scalar-relativistic r2SCAN gives the isolated neutral Pd–Xe diatomic system (lowest electronic state found, classical scattering, repulsive part of the potential, Xe projectile on a stationary Pd target, lab-frame energy) (remark: not checked against measurements) a nuclear stopping cross section (at 223 eV) of 592 eV Å², a nuclear stopping cross section (at 670 eV) of 1180 eV Å², a nuclear stopping cross section (at 2234 eV) of 2240 eV Å² and a nuclear stopping cross section (at 6701 eV) of 3630 eV Å².
scalar-relativistic r2SCAN gives an isolated pair of neutral Na and Ga atoms (lowest electronic state found, classical scattering by the repulsive part of the potential, Na striking Ga at rest, by laboratory energy) (remark: not checked against measurements) a nuclear stopping cross section (at 133 eV) of 139 eV Å², a nuclear stopping cross section (at 399 eV) of 249 eV Å², a nuclear stopping cross section (at 1330 eV) of 395 eV Å² and a nuclear stopping cross section (at 3989 eV) of 540 eV Å².
scalar-relativistic r2SCAN gives the isolated neutral K–Fe diatomic system (lowest electronic state found, classical scattering, repulsive part of the potential, K projectile on a stationary Fe target, lab-frame energy) (remark: not checked against measurements) a nuclear stopping cross section (at 170 eV) of 252 eV Å², a nuclear stopping cross section (at 510 eV) of 446 eV Å², a nuclear stopping cross section (at 1700 eV) of 795 eV Å² and a nuclear stopping cross section (at 5100 eV) of 1140 eV Å².
scalar-relativistic r2SCAN predicts that the isolated neutral Ti–La diatomic system (lowest electronic state found, classical scattering, repulsive part of the potential, La projectile on a stationary Ti target, lab-frame energy) (remark: not checked against measurements) has a nuclear stopping cross section (at 390 eV) of 664 eV Å², a nuclear stopping cross section (at 1171 eV) of 1240 eV Å², a nuclear stopping cross section (at 3902 eV) of 2180 eV Å² and a nuclear stopping cross section (at 11706 eV) of 3410 eV Å².